DFT (r2SCAN) gives LaRuAl (Pnma) a spectral width of the hyperbolic regime of 0.00 eV and an interband ε2 averaged over 800–2500 nm of 43.